Computed values

CdPb2S3 (I4/mmm, No. 139) by MVS => harmonic mean of the directional hole effective masses 0.299 mₑ
Sn2YLaSb2O12 (P31m, No. 157), under biaxial strain of +2.25% in the (0001) plane, other dimensions fixed by DFT (PBEsol) (remark: doubtful) => harmonic mean of the directional hole effective masses 3.734 mₑ
anatase (TiO2), under +0.75% shear between [001] and [110] by vdW-DF-cx (remark: doubtful) => harmonic mean of the directional hole effective masses 1.406 mₑ; vs experiment: unstrained TiO2 (anatase, I41/amd): hole mass = 0.8 m_e
AuAgBa4O6 (Cmcm, No. 63), at 10 gigapascals by DFT (PBEsol) => harmonic mean of the directional hole effective masses 0.625 mₑ
MoSrS4 (I4_1/amd, No. 141), ε_biax = +3% in the (001) plane by TASK => harmonic mean of the directional hole effective masses 2.200 mₑ
C6H4Br2S (P2_1/c, No. 14), at 0.5 gigapascals by DFT (LDA) => harmonic mean of the directional hole effective masses 2.243 mₑ
ordered Bi2S1.5Te1.5 (Cm, No. 8), ε_biax = +3% in the (0001) plane by r²SCAN+D3(BJ) => harmonic mean of the directional hole effective masses 1.724 mₑ, E(ε) − E(0) 13.76 meV atom⁻¹, average of the two in-plane principal stresses (tension taken as positive) 2.369 GPa
AlMgCuSe3 (Cm, No. 8) by SG4 (remark: doubtful) => harmonic mean of the directional hole effective masses 0.803 mₑ
Na4TlCl5 (Immm, No. 71) by r²SCAN+rVV10 (remark: doubtful) => harmonic mean of the directional hole effective masses 0.735 mₑ
AsSCl (P-1, No. 2) by vdW-DF => harmonic mean of the directional hole effective masses 0.916 mₑ
HfCs2I3Cl3 (Fmm2, No. 42) by DFT (PBEsol) => harmonic mean of the directional hole effective masses 0.656 mₑ
Hf2CaBaO6 (P4/mmm, No. 123) by DFT (r2SCAN) (remark: doubtful) => harmonic mean of the directional hole effective masses 1.265 mₑ